Simulation summary

Within r²SCAN+rVV10, the ligand transfer O* + TiF4 → O-TiF3* + F*, which hands F to a top Al atom (originally bonded to 3 O) on α-Al2O3 (0001), clean surface (surface area of 1.37 nm² per cell) is found to have a F-Al separation at the saddle point (bond formed in the reaction) of 1.67 Å, a Ti-O separation at the saddle point (bond formed in the reaction) of 2.01 Å, a titanium-fluorine distance in the transition-state geometry, for the bond that breaks of 2.67 Å and a lower-bound estimate of the imaginary harmonic frequency at the transition state of 109 1/cm.